Computed values

According to r2SCAN + SOC, electrons in La2MgO4 (space group Cmce) has a Seebeck coefficient S at T = 900 K and doping concentration 1e+18 cm⁻³ of -641 μV K⁻¹, a Seebeck coefficient S at T = 900 K and doping concentration 1e+19 cm⁻³ of -443 μV K⁻¹, a Seebeck coefficient S at T = 900 K and doping concentration 1e+20 cm⁻³ of -248 μV K⁻¹ and a Seebeck coefficient S at T = 900 K and doping concentration 1e+21 cm⁻³ of -81 μV K⁻¹. At the r2SCAN + SOC level, electrons in NaGeTaO₅ (space group #15) shows a Seebeck coefficient S at T = 900 K and doping concentration 1e+18 cm⁻³ of -642 μV K⁻¹, a Seebeck coefficient S at T = 900 K and doping concentration 1e+19 cm⁻³ of -444 μV K⁻¹, a Seebeck coefficient S at T = 900 K and doping concentration 1e+20 cm⁻³ of -256 μV K⁻¹ and a Seebeck coefficient S at T = 900 K and doping concentration 1e+21 cm⁻³ of -116 μV K⁻¹. According to r2SCAN + SOC, electrons in CdTe (space group #181) (remark: The undoped crystal's own electrons and holes change the coefficient by 10 μV/K or more up to 10¹⁸ per cm³ at 900 K, and the second set's often at heavier doping and lower temperature too. Those values hang on the gap, and on giving electrons and holes the same relaxation time. r2SCAN usually makes a gap too narrow. HSE06 gives these bands a gap of 0.81 eV) has a Seebeck coefficient S at T = 900 K and doping concentration 1e+18 cm⁻³ of -272 μV K⁻¹ and a Seebeck coefficient S at T = 900 K and doping concentration 1e+19 cm⁻³ of -142 μV K⁻¹. According to HSE06 + SOC, electrons in BaAu₂S₂ (space group #141) has a Seebeck coefficient S at T = 900 K and doping concentration 1e+18 cm⁻³ of -618 μV K⁻¹, a Seebeck coefficient S at T = 900 K and doping concentration 1e+19 cm⁻³ of -420 μV K⁻¹, a Seebeck coefficient S at T = 900 K and doping concentration 1e+20 cm⁻³ of -230 μV K⁻¹ and a Seebeck coefficient S at T = 900 K and doping concentration 1e+21 cm⁻³ of -84 μV K⁻¹. According to r2SCAN + SOC, holes in Sr2ZnWO6 (space group Fm-3m) has a Seebeck coefficient S at T = 900 K and doping concentration 1e+18 cm⁻³ of 812 μV K⁻¹, a Seebeck coefficient S at T = 900 K and doping concentration 1e+19 cm⁻³ of 613 μV K⁻¹, a Seebeck coefficient S at T = 900 K and doping concentration 1e+20 cm⁻³ of 415 μV K⁻¹ and a Seebeck coefficient S at T = 900 K and doping concentration 1e+21 cm⁻³ of 219 μV K⁻¹. At the HSE06 + SOC level, electrons in Ga₂Al₂As₂O₉ (space group #55) shows a Seebeck coefficient S at T = 900 K and doping concentration 1e+18 cm⁻³ of -612 μV K⁻¹, a Seebeck coefficient S at T = 900 K and doping concentration 1e+19 cm⁻³ of -414 μV K⁻¹, a Seebeck coefficient S at T = 900 K and doping concentration 1e+20 cm⁻³ of -223 μV K⁻¹ and a Seebeck coefficient S at T = 900 K and doping concentration 1e+21 cm⁻³ of -75 μV K⁻¹. At the r2SCAN + SOC level, electrons in TlIn3S5 (space group C2/m) shows a Seebeck coefficient S at T = 900 K and doping concentration 1e+18 cm⁻³ of -703 μV K⁻¹, a Seebeck coefficient S at T = 900 K and doping concentration 1e+19 cm⁻³ of -505 μV K⁻¹, a Seebeck coefficient S at T = 900 K and doping concentration 1e+20 cm⁻³ of -310 μV K⁻¹ and a Seebeck coefficient S at T = 900 K and doping concentration 1e+21 cm⁻³ of -132 μV K⁻¹. According to r2SCAN + SOC, electrons in SrCuNb₂O₆F (space group #119) (remark: The undoped crystal's own electrons and holes change the coefficient by 10 μV/K or more up to 10¹⁹ per cm³ at 300 K, up to 10²⁰ at 600 K and up to 10²⁰ at 900 K, and the second set's often at heavier doping and lower temperature too. Those values hang on the gap, and on giving electrons and holes the same relaxation time. r2SCAN usually makes a gap too narrow. HSE06 gives these bands a gap of 1.28 eV) has a Seebeck coefficient S at T = 900 K and doping concentration 1e+18 cm⁻³ of -165 μV K⁻¹, a Seebeck coefficient S at T = 900 K and doping concentration 1e+19 cm⁻³ of -164 μV K⁻¹, a Seebeck coefficient S at T = 900 K and doping concentration 1e+20 cm⁻³ of -157 μV K⁻¹ and a Seebeck coefficient S at T = 900 K and doping concentration 1e+21 cm⁻³ of -69 μV K⁻¹. At the HSE06 + SOC level, electrons in SrZn₂N₂ (space group #164) shows a Seebeck coefficient S at T = 900 K and doping concentration 1e+18 cm⁻³ of -410 μV K⁻¹, a Seebeck coefficient S at T = 900 K and doping concentration 1e+19 cm⁻³ of -221 μV K⁻¹ and a Seebeck coefficient S at T = 900 K and doping concentration 1e+20 cm⁻³ of -80 μV K⁻¹. According to HSE06 + SOC, holes in Mg2InPN4 (space group Pmn21) has a Seebeck coefficient S at T = 900 K and doping concentration 1e+18 cm⁻³ of 782 μV K⁻¹, a Seebeck coefficient S at T = 900 K and doping concentration 1e+19 cm⁻³ of 584 μV K⁻¹, a Seebeck coefficient S at T = 900 K and doping concentration 1e+20 cm⁻³ of 386 μV K⁻¹ and a Seebeck coefficient S at T = 900 K and doping concentration 1e+21 cm⁻³ of 194 μV K⁻¹. At the HSE06 + SOC level, holes in YSnF₇ (space group #14) (remark: The holes are so heavy that they may hop rather than move in bands, which the calculation assumes) shows a Seebeck coefficient S at T = 900 K and doping concentration 1e+18 cm⁻³ of 867 μV K⁻¹, a Seebeck coefficient S at T = 900 K and doping concentration 1e+19 cm⁻³ of 669 μV K⁻¹, a Seebeck coefficient S at T = 900 K and doping concentration 1e+20 cm⁻³ of 470 μV K⁻¹ and a Seebeck coefficient S at T = 900 K and doping concentration 1e+21 cm⁻³ of 274 μV K⁻¹. According to r2SCAN + SOC, electrons in marcasite FeTe₂ (remark: The undoped crystal's own electrons and holes change the coefficient by 10 μV/K or more up to 10¹⁹ per cm³ at 600 K and up to 10²⁰ at 900 K, and the second set's often at heavier doping and lower temperature too. Those values, of which some even have their sign reversed, hang on the gap, and on giving electrons and holes the same relaxation time. r2SCAN usually makes a gap too narrow) has a Seebeck coefficient S at T = 900 K and doping concentration 1e+18 cm⁻³ of 54 μV K⁻¹, a Seebeck coefficient S at T = 900 K and doping concentration 1e+19 cm⁻³ of -23 μV K⁻¹, a Seebeck coefficient S at T = 900 K and doping concentration 1e+20 cm⁻³ of -359 μV K⁻¹ and a Seebeck coefficient S at T = 900 K and doping concentration 1e+21 cm⁻³ of -243 μV K⁻¹.